DFT results

| compound | space group | system | theory | result |
|---|---|---|---|---|
| Ga₂CdSiN₄ | I4̄2m | under 10 GPa | PET-MAD-S 1.6 (machine-learned potential) | mean atomic volume 11.0 Å³ per atom |
| SnTiZr₂ | P4/mmm | - | WC | N(E) within ~0.2 eV of EF 1.277 states/eV per atom; average Fermi velocity 2.543 10⁵ m/s |